formula & symmetry & system & theory & remark & result \\
\hline
Hf2CuIn & I4/mmm, no. 139 & (100) surface plane, 6.6-Å-thick slab & HSE & doubtful: it includes the strain energy of another functional's geometry & surface energy 1.8 J/m2 \\
HfZr2TiS2O6 & C2, no. 5 & - & GGA-PBEsol & doubtful: the cell and its end members may not have kept one structure & energy of mixing from HfZr2TiO8 and HfZr2TiS8 in the C222 structure 219.9 meV/atom \\
Ti4Ru2NiAl9 & P4mm, no. 99 & neutral V_Ru (site 1 of 2), cell size N_atoms = 32 & HSE & - & density of states within about 0.4 eV of the Fermi level 0.495 states/eV per atom \\
PdAl4Si & R-3m, no. 166 & (11-20) surface plane, 8.5-Å-thick slab & vdW-DF-cx & - & work function 4.5 eV \\
LuH2Br & R-3m, no. 166 & atomically thin sheet, layer count 1 & rev-vdW-DF2 & - & ionization energy 4.8 eV \\
Sn2Ge3S2Se3 & Cm, no. 8 & (010) surface plane, 5.9-Å-thick slab & WC & - & electron affinity 4.0 eV \\
Nb15In & Pm-3m, no. 221 & neutral V_Nb (site 4 of 4), 32-atom host supercell, In-rich regime & HSE & doubtful: it includes the strain energy of another functional's geometry & defect formation energy 3.1 eV \\
ScAlO3 perovskite & Pnma & Sn substituting for Sc, 1 in 8 & GGA-PBEsol & - & substitution energy 6.8 eV \\
Ti2ZrMoC4 & R3m, no. 160 & (11-20) surface plane, 6.2-Å-thick slab & PBEsol+DMFT & - & calculated band gap 0.0 eV \\
AgCu2Al2 & P4/mbm, no. 127 & neutral V_Cu, 40-atom cell, μ_i = μ_i(pure element) & vdW-DF2 & doubtful: it includes the strain energy of another functional's geometry & defect formation energy -0.3 eV \\
HfTa2Nb2 & R-3m, no. 166 & (11-20) surface plane, 11.7-Å-thick slab & r²SCAN & - & surface energy 2.2 J/m2 \\
WReSSe3 & Pmn21 & sheet, 1 layer & HSE03+SOC & - & calculated band gap 0.0 eV \\
La2Pt3NiIn2 & P3m1, no. 156 & - & GGA-PBEsol & without LO-TO splitting & top optical phonon 174 cm-1 \\
Ti2V2Ir & I4/mmm, no. 139 & (110) surface plane, 6.4-Å-thick slab & GGA-PBEsol & - & surface energy 2.5 J/m2 \\
Co3Si & P63/mmc & Sn substituting for Si, 1 in 6 & r²SCAN & - & density of states within about 0.4 eV of the Fermi level 0.941 states/eV per atom; spin polarisation near the Fermi level -59.26 %; net spin moment of the cell 24.75 μB; largest spin moment on one atom 1.491 μB \\
Rb3NbS2Te2 & Fmm2 & - & GGA-PBEsol & - & bulk modulus 14 GPa \\
Ta2Mo2SSe6I & Cm, no. 8 & middle dopant–dopant configuration & r²SCAN+D3(BJ) & - & interaction energy of the pair (negative for attraction) 0.103 eV \\
HfTaSnSe6 & Cm, no. 8 & atomically thin sheet, 2 ML & r²SCAN+D3(BJ)-ATM+SOC & - & density of states within about 0.2 eV of the Fermi level 0.236 states/eV per atom \\
Re3MoO12 & Pmmm & - & GGA-PBEsol & - & density of states within about 0.4 eV of the Fermi level 0.208 states/eV per atom \\
Cd2ZnSeTe2 & Cmc2_1, no. 36 & - & GGA-PBEsol & - & bulk modulus 48 GPa \\
In3Se2S & P3m1, no. 156 & As_Se (site 1 of 4), 1/12 substitution & r²SCAN+D3(BJ) & doubtful & net spin moment of the cell 0.334 μB; largest spin moment on one atom 0.080 μB \\
Zr3Ni4Ge2Si2 & C2/m, no. 12 & neutral H_i, cell size N_atoms = 33 & GGA-PBEsol & doubtful: it relaxed to a cell whose proportions differ from the given one's by over 8% & density of states within about 0.4 eV of the Fermi level 0.414 states/eV per atom \\
Cr23C6 & Fm-3m, no. 225 & - & DFT-LDA & - & density of states within about 0.4 eV of the Fermi level 0.859 states/eV per atom \\
rhombohedral Y2Fe17N3 & - & neutral V_Fe (site 3 of 4), 44-atom cell, μ_i = μ_i(pure element) & GGA-PBEsol & - & defect formation energy 2.3 eV \\
Fe4PtPd & F-43m, no. 216 & - & EAM (force field) & - & bulk modulus 216 GPa \\
Sr2IrGa2 & C2/m, no. 12 & (010) surface plane, 8.7-Å-thick slab & HISS & - & work function 3.0 eV \\
SiAsS & P-1, no. 2 & atomically thin sheet, 4 ML & DFT-LDA & doubtful: the cell may not be fully relaxed & mean electron mass 0.30 m_e \\
Ca2Pd3 & Cmce, no. 64 & (110) surface plane, 9.4-Å-thick slab & r²SCAN+rVV10 & - & density of states within about 0.2 eV of the Fermi level 0.401 states/eV per atom \\
RuIr4 & I4/m, no. 87 & (100) surface plane, 15.1-Å-thick slab & GGA-PBEsol & - & work function 5.2 eV \\
BST 50/50 & R3m, no. 160 & - & GGA-PBEsol & doubtful & hole mass (harmonic mean over directions) 1.355 m_e \\
Sc3In3Ga2N8 & P2/m, no. 10 & neutral V_Sc (site 2 of 2), cell size N_atoms = 32 & LDA (VWN) & doubtful: the moment doesn't fit the electron count, so bands are partly filled on this k-mesh & calculated widest gap near the Fermi level 1.224 eV; calculated gap between filled and empty levels 0.000 eV \\
Pb2CdSeTe2 & P3m1, no. 156 & - & MS1 & doubtful & mean electron mass 0.19 m_e \\